First-principles data

TiCoGe (P-62m) / PBE / B0 165 GPa